InGaZnO4 in the amorphous phase, O atom (bonded to 1 In, 1 Ga and 2 Zn; 2.86 Å from the defect) at an O vacancy (charge 0; the missing O was bonded to 1 In and 2 Ga; nearest metals Ga at 1.9 Å, In at 2.2 Å, Ga at 3.0 Å, In at 3.0 Å and Zn at 3.5 Å)
functional: LAK on r²SCAN geometries
remark: such values missed their lab check; a learned potential made the glass; includes a lasting rearrangement of the glass
quadrupole coupling C_Q of ¹⁷O: -3.22 MHz